Simulation summary

We ran DFT (PBEsol) on a (11-20)-oriented surface of TlSbPBr [R3m] (6.0 Å slab) and found that its calculated band gap is 0.95 eV.

When Ba2HfZrO6 [P4/mmm] is calculated with r2SCAN0, the calculated widest gap near the Fermi level is 6.011 eV and the calculated gap between filled and empty levels is 6.011 eV.

When ReMoO6 [P4mm] is calculated with DFT (PBE), the lattice constant a is 5.343 Å and the lattice constant c is 3.858 Å.

We ran PBE0@PBE on a (001)-oriented surface of AlTaO4 [C2/m] (6.2 Å slab) and found that its calculated band gap is 6.97 eV.

When CdNi2O4 [Fd-3m] is calculated with DFT (LDA), the formation energy is -1.14 eV per atom.

We ran DFT (PBEsol) on a neutral Ca monovacancy (VCa) in calcite CaCO3 [R-3c] (40-atom simulation cell) and found that its net spin moment of the cell is 2 μB and its largest spin moment on one atom is 0.132 μB.

When YSc2InN4 [I-4m2] is calculated with DFT (PBEsol), the formation energy is -1.43 eV per atom.

When a neutral Ni vacancy in CoNiCu [P3m1] (27-atom cell, from the pure elements) is calculated with PET-OMat-S (machine-learned potential), the formation energy is 1.62 eV.

When a (110)-oriented surface of Ta2TiC3 [I4/mmm] (8.8 Å slab) is calculated with DFT (LDA) (remark: doubtful), the work function is 4.02 eV.

We ran DFT (PBE) on SiSn [Imm2] (under -1.2% of biaxial strain in the (001) plane) and found that its lattice constant a is 4.197 Å, its lattice constant b is 4.246 Å and its lattice constant c is 18.45 Å.

We ran DFT (PBEsol) on fergusonite YNbO4 [C2/c] and found that its shear modulus (Hill average) is 67.55 GPa, its Young's modulus (Hill average) is 176.8 GPa, its Poisson's ratio (Hill average) is 0.309, its longitudinal speed of sound in a polycrystal is 6.586 km/s, its transverse speed of sound in a polycrystal is 3.463 km/s and its elastic Debye temperature is 502.5 K.

We ran DFT (PBEsol) on a neutral Cd monovacancy (VCd) in a sheet of CdBr2 (36-atom simulation cell) and found that its electron affinity is 7.30 eV.